Computed values

compound, symmetry, theory, free energy of adsorption ΔG_ads of OH [eV]
B1 Fe2 O6 Rh1, Pm, r²SCAN+U, 0.31